First-principles data

MS-B86bl gives orthorhombic InTlCu₂Se₄ (P222₁) (2/2 superlattice) (remark: doubtful: it includes the strain energy of another functional's geometry) a formation energy of -0.26 eV/atom. SCAN gives tetragonal CdRu₂Y₃ (P4/mmm) (remark: doubtful: it includes the strain energy of another functional's geometry) a formation energy of -0.43 eV/atom. r2SCAN gives ZrNiAuAl (P-3m1) a formation energy of -0.65 eV/atom. PBEsol gives Fe2NiAl (F-43m) a formation energy of -0.28 eV/atom. PBEsol gives monoclinic CdMgRbCsSb₂ (Pm) (2/2 superlattice) a formation energy of -0.50 eV/atom. RPA@r²SCAN gives trigonal SiGeS₄ (P3̄m1) (1/1 superlattice) a formation energy of -0.57 eV/atom. PET-MAD-S 1.6 (machine-learned potential) predicts that trigonal InAlV₄C₂ (P3̄m1) (2/2 superlattice) has a formation energy of -0.52 eV/atom. LAK predicts that HfZrSSe3 (Pm) (remark: doubtful: it includes the strain energy of another functional's geometry) has a formation energy of -1.56 eV/atom. LDA predicts that hexagonal AlSc₂ (P6₃/mmc) has a formation energy of -0.39 eV/atom. HSE06 predicts that MoO3 (P63) has a formation energy of -1.85 eV/atom. In experiments on MoO3 (Pnma), the formation enthalpy is -180 kcal/mol. optB86b-vdW predicts that tetragonal GaAlOs₈ (P4/n) (2/2 superlattice) (remark: doubtful: it includes the strain energy of another functional's geometry) has a formation energy of 0.15 eV/atom. PBEsol gives rhombohedral ZrRb₂I₃Br₃ (R3m) (1/1 superlattice) a formation energy of -1.60 eV/atom. r2SCAN gives tetragonal Cd₂Au₂ScY (P4/mmm) (3/3 superlattice) a formation energy of -0.57 eV/atom. HSE06 gives orthorhombic SnCu₂ZrHfSiP₂ (Pmm2) (1/1 superlattice) a formation energy of -0.64 eV/atom. LAK gives AgInSe2 (Pmn21) (remark: doubtful: it includes the strain energy of another functional's geometry) a formation energy of -0.53 eV/atom. In the lab, AgInSe2 (I-42d) shows a formation enthalpy of -0.6265 eV/atom. r2SCAN gives monoclinic Ni₂Pt₄Zr₃Hf₃ (Pm) (1/1 superlattice) a formation energy of -0.95 eV/atom. MACE-MPA-0 (machine-learned potential) gives orthorhombic Co₃Fe₃Pd₂Pt₂ (Pmn2₁) (2/2 superlattice) a formation energy of -0.05 eV/atom. PET-OMat-S (machine-learned potential) gives tetragonal Al₂NbTi (P4/mmm) (3/3 superlattice) a formation energy of -0.35 eV/atom. PBEsol gives TaIr5 (Cmmm) a formation energy of -0.41 eV/atom. PBEsol predicts that Cd3MgSe2S2 (R3m) (4 + 4 superlattice) has a formation energy of -0.76 eV/atom. revTPSS gives tetragonal Pb₂AgMgLa₄ (P4/mmm) (1/1 superlattice) (remark: doubtful: it includes the strain energy of another functional's geometry) a formation energy of -0.41 eV/atom. r²SCAN+rVV10 predicts that a sheet of SrH₂S₂ (remark: doubtful: it includes the strain energy of another functional's geometry) has a formation energy of -1.05 eV/atom. r2SCAN gives YInO3 (P63/mmc) a formation energy of -2.88 eV/atom. mBEEF predicts that monoclinic BiSr₄SbBr₂ (P2₁/m) (2/2 superlattice) (remark: doubtful: it includes the strain energy of another functional's geometry) has a formation energy of -1.60 eV/atom.